BaBr6Th (Pmma), temperature: 300 K / r2SCAN+rVV10 / median MFP of heat-carrying phonons 21 nm / median vg (heat carriers) 1.5 km/s / median phonon scattering time for heat-carrying modes 11 ps